formula; space group; theory; remark; mixing enthalpy with respect to R3c BiRuO3 and R3c TiRuO3 [meV/atom]
TiBiRu2O6; R3, rhombohedral; optB88-vdW; doubtful: it includes the strain energy of another functional's geometry; 95.09